Simulation summary

At the ωB97X-D3(BJ) level, gaseous Si(iPr)Cl3⁻ (doublet, anion of: trichloro(isopropyl)silane) shows a Hirshfeld atomic charge of Si of 0.17 e, a Hirshfeld charge q(iPr) of -0.26 e, a minimum Hirshfeld charge on a single Cl atom of -0.35 e, a Hirshfeld charge of the most positive chlorine atom of -0.23 e, a Hirshfeld atomic spin population of silicon of 0.54 and a Hirshfeld spin population on the isopropyl ligand of 0.06. According to ωB97X-D3(BJ), gaseous Si(SH)4⁺ (doublet, cation of: tetrakis(sulfanyl)silane) has a Hirshfeld atomic charge of Si of 0.29 e, a least positive Hirshfeld charge on one sulfanyl ligand of 0.10 e, a most positive Hirshfeld charge on one sulfanyl ligand of 0.26 e, a Hirshfeld atomic spin population of silicon of 0.02, a lowest Hirshfeld spin population on one sulfanyl ligand of 0.00 and a highest Hirshfeld spin population on one sulfanyl ligand of 0.49. At the ωB97X-D3(BJ) level, gaseous SiH2(thf) (name: dihydrido(tetrahydrofuran)silicon) shows a Hirshfeld atomic charge of Si of -0.06 e, an algebraically smallest Hirshfeld (stockholder) charge on one hydrogen atom bound solely to the central silicon of -0.14 e, a most positive charge from Hirshfeld population analysis for a terminal hydrogen attached to the silicon centre of -0.13 e and a Hirshfeld charge on the tetrahydrofuran ligand of 0.33 e. According to ωB97X-D3(BJ), gaseous Si(NMe2)2(OH) (name: bis(dimethylamido)(hydroxo)silicon) has a Hirshfeld atomic charge of Si of 0.34 e, a minimum Hirshfeld charge of any NMe2 ligand of -0.11 e, a most positive Hirshfeld fragment charge of a dimethylamido (NMe2) ligand of -0.07 e, a Hirshfeld partial charge of the OH fragment of -0.16 e, a Hirshfeld atomic spin population of silicon of 0.67 and a minimum Hirshfeld-partitioned net spin population of an N(CH₃)₂ ligand of 0.11. At the ωB97X-D3(BJ) level, gaseous SiHClBrI (name: bromochloroiodosilane) shows a Hirshfeld atomic charge of Si of 0.27 e, a Hirshfeld atomic charge of H of -0.05 e, a Hirshfeld atomic charge of Cl of -0.10 e, a Hirshfeld atomic charge of Br of -0.08 e and a Hirshfeld atomic charge of I of -0.04 e. At the ωB97X-D3(BJ) level, gaseous SiPhCl2 (name: dichloro(phenyl)silicon) shows a Hirshfeld atomic charge of Si of 0.28 e, a Hirshfeld charge on the phenyl ligand of -0.04 e, a partial charge per Cl atom (Hirshfeld) of -0.12 e, a Hirshfeld atomic spin population of silicon of 0.67, a Hirshfeld spin population on the phenyl ligand of 0.13 and a Hirshfeld spin population on each Cl atom of 0.10. According to ωB97X-D3(BJ), gaseous Si(vinyl)F3⁻ (doublet, anion of: trifluoro(vinyl)silane) (remark: the ion is at best metastable) has a Hirshfeld atomic charge of Si of 0.42 e, a Hirshfeld charge of the vinyl ligand of -0.67 e, a partial charge per F atom (Hirshfeld) of -0.25 e, a Hirshfeld atomic spin population of silicon of 0.15, a Hirshfeld spin population on the ethenyl ligand of 0.81 and a Hirshfeld spin population on each F atom of 0.01. According to ωB97X-D3(BJ), gaseous SiF2(NEt2)⁻ (singlet, anion of: (diethylamido)difluorosilicon) has a Hirshfeld atomic charge of Si of -0.03 e, a partial charge per F atom (Hirshfeld) of -0.30 e and a diethylamido (NEt2) Hirshfeld group charge of -0.37 e. At the ωB97X-D3(BJ) level, gaseous SiMe3(O2CH)⁻ (doublet, anion of: (formato)trimethylsilane) (remark: the ion is at best metastable) shows a Hirshfeld atomic charge of Si of 0.37 e, a least positive partial charge on a single methyl ligand from Hirshfeld population analysis of -0.24 e, a most positive methyl ligand charge (Hirshfeld) of -0.19 e, a Hirshfeld charge on the formato ligand of -0.74 e, a Hirshfeld atomic spin population of silicon of 0.03 and a Hirshfeld fragment spin population per methyl ligand of 0. According to ωB97X-D3(BJ), gaseous SiMe3 (name: trimethylsilyl radical) has a Hirshfeld atomic charge of Si of 0.27 e, a Hirshfeld group charge of each methyl ligand of -0.09 e, a Hirshfeld atomic spin population of silicon of 0.76 and a Hirshfeld fragment spin population per methyl ligand of 0.08. At the ωB97X-D3(BJ) level, gaseous SiF2(OiPr)⁻ (singlet, anion of: difluoro(isopropoxo)silicon) shows a Hirshfeld atomic charge of Si of -0.03 e, a partial charge per F atom (Hirshfeld) of -0.30 e and a Hirshfeld (stockholder) charge of the isopropoxy moiety of -0.37 e. According to ωB97X-D3(BJ), gaseous SiCl3 (name: silicon trichloride) has a Hirshfeld atomic charge of Si of 0.29 e, a partial charge per Cl atom (Hirshfeld) of -0.10 e, a Hirshfeld atomic spin population of silicon of 0.67 and a Hirshfeld spin population on each Cl atom of 0.11. At the ωB97X-D3(BJ) level, gaseous SiH(OMe)3⁺ (doublet, cation of: trimethoxysilane) shows a Hirshfeld atomic charge of Si of 0.60 e, a Hirshfeld atomic charge of the terminal H on the Si centre of -0.03 e, a lowest Hirshfeld charge on a single methoxo ligand of -0.01 e, a highest sum of Hirshfeld atomic charges within one methoxide ligand of 0.41 e, a Hirshfeld atomic spin population of silicon of 0.01 and a Hirshfeld spin population ρ_spin of the single-atom H substituent on the central Si of 0.00. At the ωB97X-D3(BJ) level, gaseous SiF3O (name: trifluorosiloxy radical) shows a Hirshfeld atomic charge of Si of 0.67 e, a Hirshfeld atomic charge of O of -0.15 e, a partial charge per F atom (Hirshfeld) of -0.17 e, a Hirshfeld atomic spin population of silicon of 0.07, a Hirshfeld atomic spin population of oxygen of 0.90 and a Hirshfeld spin population on each F atom of 0.00. At the ωB97X-D3(BJ) level, gaseous SiH3(Me-amd)⁺ (doublet, rearranged, cation of: (N,N'-dimethylacetamidinato)silane) shows a Hirshfeld atomic charge of Si of 0.38 e and a Hirshfeld atomic spin population of silicon of 0.77. At the ωB97X-D3(BJ) level, gaseous SiH2(NMe2)⁺ (singlet, cation of: (dimethylamido)dihydridosilicon) shows a Hirshfeld atomic charge of Si of 0.70 e, a Hirshfeld partial charge of each terminal H ligand at the Si center of 0.01 e and a Hirshfeld partial charge of the N(CH3)2 ligand of 0.27 e. At the ωB97X-D3(BJ) level, gaseous SiH2I2⁺ (doublet, rearranged, cation of: diiodosilane) shows a Hirshfeld atomic charge of Si of 0.39 e, a partial charge per H atom (Hirshfeld) of 0.00 e, a partial charge per I atom (Hirshfeld) of 0.31 e, a Hirshfeld atomic spin population of silicon of 0.01, a Hirshfeld spin population on each H atom of 0.00 and a Hirshfeld spin population on each I atom of 0.50. At the ωB97X-D3(BJ) level, gaseous SiMe2F⁺ (singlet, cation of: fluorodimethylsilicon) shows a Hirshfeld atomic charge of Si of 0.82 e, a Hirshfeld group charge of each methyl ligand of 0.15 e and a Hirshfeld atomic charge of F of -0.11 e. At the ωB97X-D3(BJ) level, gaseous SiF2(NHtBu)⁻ (singlet, anion of: (tert-butylamido)difluorosilicon) shows a Hirshfeld atomic charge of Si of -0.06 e, a partial charge per F atom (Hirshfeld) of -0.29 e and a Hirshfeld charge on the tert-butylamido ligand of -0.35 e. According to ωB97X-D3(BJ), gaseous SiMe2Ph⁻ (singlet, anion of: dimethyl(phenyl)silicon) has a Hirshfeld atomic charge of Si of -0.12 e, a Hirshfeld group charge of each methyl ligand of -0.24 e and a Hirshfeld charge on the phenyl ligand of -0.40 e. According to ωB97X-D3(BJ), gaseous SiH2(NH2)2⁺ (doublet, cation of: diaminosilane) has a Hirshfeld atomic charge of Si of 0.56 e, a Hirshfeld partial charge of each terminal H ligand at the Si center of -0.02 e, a partial charge carried by each NH₂ moiety in the Hirshfeld scheme of 0.24 e, a Hirshfeld atomic spin population of silicon of 0.02, a Hirshfeld spin on each terminal H bound directly to the central Si of 0 and a Hirshfeld spin population per amido ligand of 0.49. At the ωB97X-D3(BJ) level, gaseous SiClI⁻ (doublet, anion of: chloroiodosilylene) shows a Hirshfeld atomic charge of Si of -0.27 e, a Hirshfeld atomic charge of Cl of -0.33 e, a Hirshfeld atomic charge of I of -0.40 e, a Hirshfeld atomic spin population of silicon of 0.82, a Hirshfeld atomic spin population of chlorine of 0.09 and a Hirshfeld atomic spin population of iodine of 0.09. At the ωB97X-D3(BJ) level, gaseous SiCl3Br⁺ (doublet, cation of: bromotrichlorosilane) shows a Hirshfeld atomic charge of Si of 0.41 e, a minimum Hirshfeld charge on a single Cl atom of 0.05 e, a Hirshfeld charge of the most positive chlorine atom of 0.13 e, a Hirshfeld atomic charge of Br of 0.36 e, a Hirshfeld atomic spin population of silicon of 0.01 and a minimum Cl atomic spin population (Hirshfeld) of 0.00. At the ωB97X-D3(BJ) level, gaseous SiEt(NMe2)3 (name: tris(dimethylamino)(ethyl)silane) shows a Hirshfeld atomic charge of Si of 0.44 e, a total Hirshfeld charge of the C₂H₅ ligand of -0.09 e and a net Hirshfeld charge of each dimethylamido group of -0.12 e.